Q: What does r2SCAN give for Vac(Mg)[0] in BaMgPF [P4/nmm] (64-atom host supercell)?
A: The total magnetic moment per cell is 2 μ_B and the maximum atom-resolved spin moment is 0.259 μ_B.

Task: estimate the HSE06 result for Vac(U)[0] in CsUZrTe5 [Pmma] (32-atom host supercell) (remark: doubtful: the k-mesh, or the interpolation on it, may be too coarse).
Answer: total magnetic moment per cell 3.566 μ_B and maximum atom-resolved spin moment 2.042 μ_B

Q: What does r2SCAN give for In(Si) in thortveitite (Sc2Si2O7) (1/8 substitution)?
A: The total magnetic moment per cell is 1 μ_B and the maximum atom-resolved spin moment is 0.182 μ_B.

Q: What does r²SCAN+rVV10 give for Ti(Mg)[0] in Mg2TiIn3S8 [R-3m] (28-atom host supercell)?
A: The total magnetic moment per cell is 4 μ_B and the maximum atom-resolved spin moment is 1.203 μ_B.

Q: What does r²SCAN+D3(BJ)-ATM give for V substituting for S in GaS [R-3m] (12.5% V) (remark: doubtful: the moment doesn't fit the electron count, so bands are partly filled on this k-mesh)?
A: The total magnetic moment per cell is 2.44 μ_B and the maximum atom-resolved spin moment is 2.342 μ_B.

Q: What does PBEsol give for Cd(Sn) in MnCo2Sn [Fm-3m] (x_Cd = 12.5%)?
A: The total magnetic moment per cell is 38.53 μ_B and the maximum atom-resolved spin moment is 3.103 μ_B.

Task: estimate the r²SCAN+D3(BJ)-ATM result for Ir substituting for Cu in CuC2N3 [Cmcm] (16.7% Ir).
Answer: total magnetic moment per cell 2 μ_B and maximum atom-resolved spin moment 0.914 μ_B

Q: What does r²SCAN+rVV10 give for Vac(O)[0] in CrCdO6I [P312] (27-atom host supercell) (remark: not the ground state)?
A: The total magnetic moment per cell is 9 μ_B and the maximum atom-resolved spin moment is 2.460 μ_B.